Simulation summary

Crystal, Case, Theory, Remark, ¹⁷O quadrupolar coupling constant C_Q [MHz], EFG asymmetry parameter η
non-crystalline InGaZnO4 formed by cooling at 270 kelvin per picosecond, "O atom (bonded to 2 In and 1 Zn; 2.78 Å from the defect) at an O vacancy holding one H (charge +1; as H on metal; the missing O was bonded to 1 In, 1 Ga and 2 Zn; nearest metals Ga at 1.9 Å, In at 2.2 Å, Zn at 2.3 Å, Zn at 2.5 Å and Zn at 3.6 Å)", DFT (r2SCAN), such values missed their lab check; a learned potential made the glass; includes a lasting rearrangement of the glass, 5.41, 0.19